Simulation summary

formula, symmetry, functional, remark, highest polar LO phonon frequency [cm-1]
BiScS3, R3c, r2SCAN, -, 354
Ba(SCN)2 (barium thiocyanate), C2/c, r2SCAN, -, 2130
HfGeO4 (hafnium germanate), I41/amd, r2SCAN, -, 905
MgNiO3, R-3, r²SCAN+U, -, 709
Ca2GaTaO6, P21/c, r2SCAN, -, 756
SrGa2O4 (strontium gallate), P21/c, r2SCAN, -, 783
aragonite calcium carbonate, -, r2SCAN, -, 1601
In2GaAlTe4, C2, r²SCAN and r²SCAN+rVV10, -, 326
Cr2WF8, P-1, r²SCAN+U and HSE06, -, 640
double perovskite lanthanum nickel manganite, P21/c, r²SCAN+U and HSE06, -, 685
NiS6F2, C2/m, r²SCAN and r²SCAN+rVV10, -, 647
Li2CeP2, P-3m1, r2SCAN, -, 410
YScO2(O2), Cm, r2SCAN, -, 923
Rb2WSe4 (rubidium tetraselenotungstate), Pnma, r²SCAN and r²SCAN+rVV10, -, 330
BaZnOTe, P63mc, r²SCAN and r²SCAN+rVV10, -, 578
Zn2SnSiP4, I-4, r2SCAN, -, 475
BaTi2(P2O7)2, C2/c, r²SCAN+U and HSE06, -, 1241
La(CN2)F, Cmcm, r2SCAN, -, 2214
BaGdCl5, C2/c, r²SCAN+rVV10 and HSE06, -, 288
Al3AsTe3, Cm, r²SCAN and r²SCAN+rVV10, -, 392
triclinic zinc molybdate, -, r2SCAN, -, 1004
MnInF3, P-1, r²SCAN+U+rVV10 and HSE06, -, 421
AuVS2, P63/mmc, r²SCAN+U and HSE06, -, 457
C18H10Ca2CuO14, P-1, r²SCAN+rVV10 and HSE06, -, 3751
BiZnO3, R3, r2SCAN, -, 587
Ca3MgO4, Cmmm, r2SCAN, -, 608
SrAl2Sb2O7, R32, r2SCAN, -, 1006
Rb2RuO4, Pnma, r²SCAN and HSE06, has imaginary modes, 859
Ag2SbBS4, Pmn21, r2SCAN, -, 660
BaTeS2, Imm2, r²SCAN and r²SCAN+rVV10, -, 358
Co2V2O7 (cobalt pyrovanadate), C2/m, r²SCAN+U and HSE06, -, 1025
ordered In0.875Al0.125Sb, F-43m, r²SCAN and r²SCAN+rVV10, -, 291